r²SCAN+rVV10 run on shorted capacitor of monoclinic (P21/c) Hf0.5Zr0.5O2 (001) between Si-ended CoSi2(001) electrodes, 8 cation planes thick, ordered alloy, clamped to the polar phase's lattice, twofold axis a along the polar phase's long axis, fluorite-type CoSi2 strained to fit the film, abrupt single-domain model, at the narrower of its two interfaces (remark: not checked against measurements; the electrode is strained by up to 5.1%) finished: interfacial Zr–Si contact density (Zr in the film, Si in the electrode) = 15.1 per nm², shortest Zr(film)–Si(electrode) distance = 3.05 Å, average Zr–Si contact length (Zr in the film, Si in the electrode) = 3.25 Å